First-principles data

* monoclinic C7H4BrNS [P2_1], external pressure of 4.5 GPa: optB88-vdW mean electron mass 1.51 m_e
* tetragonal MgLi2SnS4 [P-42m]: r²SCAN (remark: doubtful) mean electron mass 0.32 m_e